First-principles data

r2SCAN+rVV10 predicts that 1,2,4-triazole adsorbed on clean (111) surface of copper (0.88 nm² supercell) has a μ_cell(after adsorption) − μ_cell(before adsorption), positive for the positive end outward of 0.33 e Å, a work function change upon adsorption of -0.66 eV, a ZPVE contribution to the adsorption energy of 0.02 eV and an adsorption entropy ΔS_ads at 250 °C and 1 bar, harmonic approximation of -158 J/(mol K).
r2SCAN+rVV10 predicts that bis(ethylbenzene)molybdenum adsorbed on methylated a-SiO2 representing SiOCH, with surface densities of 2.8 nm⁻² for Si-CH3 and 1.4 nm⁻² for OH (1.45 nm² supercell) (remark: one patch of a glass that a learned potential made; the slab may have a lower form) has a μ_cell(after adsorption) − μ_cell(before adsorption), positive for the positive end outward of 0.25 e Å, a ZPVE contribution to the adsorption energy of 0.05 eV and an adsorption entropy ΔS_ads at 250 °C and 1 bar, harmonic approximation of -199 J/(mol K).
r2SCAN+rVV10 predicts that (3-aminopropyl)triethoxysilane adsorbed on clean (110) surface of tungsten (1.13 nm² supercell) has a μ_cell(after adsorption) − μ_cell(before adsorption), positive for the positive end outward of 1.52 e Å, a work function change upon adsorption of -2.43 eV, a ZPVE contribution to the adsorption energy of -0.01 eV and an adsorption entropy ΔS_ads at 250 °C and 1 bar, harmonic approximation of -253 J/(mol K).
r2SCAN+rVV10 gives dicarbonyl(methylcyclopentadienyl)(nitrosyl)molybdenum adsorbed on clean (111) surface of platinum (1.07 nm² supercell) (remark: its electronic state is in doubt) a μ_cell(after adsorption) − μ_cell(before adsorption), positive for the positive end outward of 0.68 e Å, a work function change upon adsorption of -1.16 eV, a ZPVE contribution to the adsorption energy of 0.00 eV and an adsorption entropy ΔS_ads at 250 °C and 1 bar, harmonic approximation of -215 J/(mol K).
r2SCAN+rVV10 gives 3-hexyne adsorbed on amorphous TiO2 with 4.1×10¹⁴ OH/cm² (1.46 nm² supercell) (remark: one patch of a glass that a learned potential made) a μ_cell(after adsorption) − μ_cell(before adsorption), positive for the positive end outward of 0.10 e Å, a ZPVE contribution to the adsorption energy of 0.04 eV and an adsorption entropy ΔS_ads at 250 °C and 1 bar, harmonic approximation of -168 J/(mol K).
r2SCAN+rVV10 predicts that H2 adsorbed on a full inhibitor layer of trimethoxy(propyl)silane (bound by Si(nPr)(OMe)3 + H* → SiC5H13O2* + CH4O; 2.5 per nm²) on amorphous HfO2 with 6.7×10¹⁴ OH/cm² (1.19 nm² supercell) (remark: one patch of a glass that a learned potential made; the reference surface relaxed to a lower form) has a μ_cell(after adsorption) − μ_cell(before adsorption), positive for the positive end outward of 0.00 e Å, a ZPVE contribution to the adsorption energy of 0.03 eV and an adsorption entropy ΔS_ads at 250 °C and 1 bar, harmonic approximation of -50 J/(mol K).
r2SCAN+rVV10 predicts that butanethiol adsorbed on a-Si3N4 with 4.3 NH2/nm² and 4.3 NH/nm² (1.16 nm² supercell) (remark: one patch of a glass that a learned potential made; the slab has a lower form) has a μ_cell(after adsorption) − μ_cell(before adsorption), positive for the positive end outward of -0.15 e Å, a ZPVE contribution to the adsorption energy of 0.04 eV and an adsorption entropy ΔS_ads at 250 °C and 1 bar, harmonic approximation of -176 J/(mol K).
r2SCAN+rVV10 gives butylphosphonic acid adsorbed on model native oxide of Cu: Cu2O(100), bridging OH coverage 5.6 per nm² (1.43 nm² supercell) a μ_cell(after adsorption) − μ_cell(before adsorption), positive for the positive end outward of 0.17 e Å, a ZPVE contribution to the adsorption energy of 0.08 eV and an adsorption entropy ΔS_ads at 250 °C and 1 bar, harmonic approximation of -241 J/(mol K).
r2SCAN+rVV10 gives H2 adsorbed on a full inhibitor layer of ethanol (bound by EtOH → C2H5O* + ½ H2; 6.7 per nm²) on bare TiN(100) (1.78 nm² cell) a μ_cell(after adsorption) − μ_cell(before adsorption), positive for the positive end outward of 0.03 e Å, a work function change upon adsorption of -0.04 eV, a ZPVE contribution to the adsorption energy of 0.15 eV and an adsorption entropy ΔS_ads at 250 °C and 1 bar, harmonic approximation of -115 J/(mol K).
r2SCAN+rVV10 predicts that bis(tert-butylimido)bis(dimethylamido)molybdenum adsorbed on clean (110) surface of molybdenum (1.54 nm² supercell) has a μ_cell(after adsorption) − μ_cell(before adsorption), positive for the positive end outward of 1.26 e Å, a work function change upon adsorption of -1.52 eV, a ZPVE contribution to the adsorption energy of -0.04 eV and an adsorption entropy ΔS_ads at 250 °C and 1 bar, harmonic approximation of -308 J/(mol K).
r2SCAN+rVV10 gives Mo(C6H6)2 adsorbed on Si(100) (2×1) reconstructed surface with every dimer atom capped by one H (1.18 nm² supercell) a μ_cell(after adsorption) − μ_cell(before adsorption), positive for the positive end outward of 0.34 e Å, a ZPVE contribution to the adsorption energy of 0.02 eV and an adsorption entropy ΔS_ads at 250 °C and 1 bar, harmonic approximation of -160 J/(mol K).
r2SCAN+rVV10 predicts that H2 adsorbed on a full inhibitor layer of (dimethylamino)trimethylsilane (bound by SiMe3(NMe2) + H* → SiC3H9* + C2H7N; 2.7 per nm²) on amorphous Al2O3 with 7.2 OH per nm² (1.11 nm² cell) (remark: one patch of a glass that a learned potential made; the slab has a lower form) has a μ_cell(after adsorption) − μ_cell(before adsorption), positive for the positive end outward of 0.01 e Å, a ZPVE contribution to the adsorption energy of 0.04 eV and an adsorption entropy ΔS_ads at 250 °C and 1 bar, harmonic approximation of -69 J/(mol K).
r2SCAN+rVV10 predicts that tricarbonyl(2,3-dimethylbutadiene)ruthenium adsorbed on Ru(0001) with O adatoms occupying 25% of the hcp hollow sites in a (2×2) array (1.01 nm² supercell) has a μ_cell(after adsorption) − μ_cell(before adsorption), positive for the positive end outward of 0.60 e Å, a work function change upon adsorption of -1.10 eV, a ZPVE contribution to the adsorption energy of -0.01 eV and an adsorption entropy ΔS_ads at 250 °C and 1 bar, harmonic approximation of -266 J/(mol K).
r2SCAN+rVV10 predicts that (cyclopentadienyl)trimethoxohafnium adsorbed on amorphous MoO3 with an OH density of 4.1 nm⁻², as a model of native Mo oxide (1.46 nm² supercell) (remark: includes a rearrangement of the surface; one patch of a glass that a learned potential made) has a μ_cell(after adsorption) − μ_cell(before adsorption), positive for the positive end outward of 0.85 e Å, a ZPVE contribution to the adsorption energy of 0.12 eV and an adsorption entropy ΔS_ads at 250 °C and 1 bar, harmonic approximation of -279 J/(mol K).
r2SCAN+rVV10 gives SiH3Cl adsorbed on a-Si2N2O with NH2, OH and NH surface densities of 1.7, 3.4 and 3.4 nm⁻² (1.18 nm² supercell) (remark: one patch of a glass that a learned potential made; the slab has a lower form) a μ_cell(after adsorption) − μ_cell(before adsorption), positive for the positive end outward of -0.21 e Å, a ZPVE contribution to the adsorption energy of 0.04 eV and an adsorption entropy ΔS_ads at 250 °C and 1 bar, harmonic approximation of -144 J/(mol K).